First-principles data

1. orthorhombic AgPtSc (space group Cmcm, No. 63): r2SCAN meta-GGA reflectivity (450 nm) 41 %, reflectivity (550 nm) 50 %, reflectivity (633 nm) 53 %, reflectivity (650 nm) 54 %